Compound, Symmetry, Case, Theory, Remark, Result
InAl3Sb2As2, Cm, (010)-plane biaxial strain: +0.8%, PBEsol, -, lowest ω_opt(Γ) (< 0 if imaginary) 36.39 1/cm
Ga2AlN3 (gallium aluminum nitride), Imm2, -, r2SCAN, -, distance from Al to its farthest first-shell neighbor 1.895 Å
B7N6P, R3m, -, LDA, -, DOS within ~0.4 eV of EF 0.058 states/eV per atom
LaAuSO2, P21, -, HSE06, -, minimum first-shell distance around S 2.312 Å; distance from S to its farthest first-shell neighbor 2.312 Å
Pd-Ir compound Pd7Ir, Fm-3m, -, PBEsol+DMFT, -, calculated bandgap 0.00 eV
Ta-Nb-Ru-Co compound TaNbRu4Co2, I4/mmm, -, PBEsol, -, bulk modulus B 288 GPa
ordered Sn0.125Si0.875, I-42m, "(001)-plane biaxial strain: -3%, cell clamped out of plane", r2SCAN, -, nearest-neighbor distance averaged over all atoms 2.336 Å; minimum first-shell distance around Sn 2.513 Å; distance from Sn to its farthest first-shell neighbor 2.513 Å
Ca2Cd3Se4Te, Cm, -, WC, doubtful: it includes the strain energy of another functional's geometry, mixing energy relative to Ca5Se4Te and Cd5Se4Te in the I4/m structure 14.38 meV/atom